Ca2La2Pt3 in R-3m; r²SCAN; volume-normalized absorption cross section of a small nanosphere in water (400–700 nm) 21 μm²/μm³; volume-normalized absorption cross section of a small nanosphere in water (700–1350 nm) 9.1 μm²/μm³
Sr2NiAl4Ge2 in I4/mmm, No. 139; r²SCAN; volume-normalized absorption cross section of a small nanosphere in water (400–700 nm) 9.5 μm²/μm³; volume-normalized absorption cross section of a small nanosphere in water (700–1350 nm) 3.6 μm²/μm³
Ti5Mn4In in P4/mmm, No. 123; r²SCAN; volume-normalized absorption cross section of a small nanosphere in water (400–700 nm) 9.8 μm²/μm³; volume-normalized absorption cross section of a small nanosphere in water (700–1350 nm) 4.6 μm²/μm³
Hf2ZrCo3 in Cmmm, No. 65; r²SCAN; volume-normalized absorption cross section of a small nanosphere in water (400–700 nm) 10 μm²/μm³; volume-normalized absorption cross section of a small nanosphere in water (700–1350 nm) 7.8 μm²/μm³
Sr3Pd2As3 in Cmcm; r²SCAN+rVV10; volume-normalized absorption cross section of a small nanosphere in water (400–700 nm) 14 μm²/μm³; volume-normalized absorption cross section of a small nanosphere in water (700–1350 nm) 6.3 μm²/μm³
KNa11 in P6/mmm, No. 191; r²SCAN; volume-normalized absorption cross section of a small nanosphere in water (400–700 nm) 184 μm²/μm³; volume-normalized absorption cross section of a small nanosphere in water (700–1350 nm) 1.2 μm²/μm³
NbAu4 in I4/mmm; r²SCAN; volume-normalized absorption cross section of a small nanosphere in water (400–700 nm) 18 μm²/μm³; volume-normalized absorption cross section of a small nanosphere in water (700–1350 nm) 3.6 μm²/μm³
CaYNi2 in R3m, No. 160; r²SCAN+rVV10; volume-normalized absorption cross section of a small nanosphere in water (400–700 nm) 23 μm²/μm³; volume-normalized absorption cross section of a small nanosphere in water (700–1350 nm) 7.2 μm²/μm³
Sc6Ge2SiSe3 in C2/m; r²SCAN; volume-normalized absorption cross section of a small nanosphere in water (400–700 nm) 17 μm²/μm³; volume-normalized absorption cross section of a small nanosphere in water (700–1350 nm) 5.5 μm²/μm³
YIrSi in P4/nmm, No. 129; r²SCAN; volume-normalized absorption cross section of a small nanosphere in water (400–700 nm) 15 μm²/μm³; volume-normalized absorption cross section of a small nanosphere in water (700–1350 nm) 6.1 μm²/μm³
Sc4NbRu5 in P4/mmm, No. 123; r²SCAN; volume-normalized absorption cross section of a small nanosphere in water (400–700 nm) 12 μm²/μm³; volume-normalized absorption cross section of a small nanosphere in water (700–1350 nm) 6.9 μm²/μm³
YInAl2 in P4/mmm, No. 123; r²SCAN; volume-normalized absorption cross section of a small nanosphere in water (400–700 nm) 9.5 μm²/μm³; volume-normalized absorption cross section of a small nanosphere in water (700–1350 nm) 4.6 μm²/μm³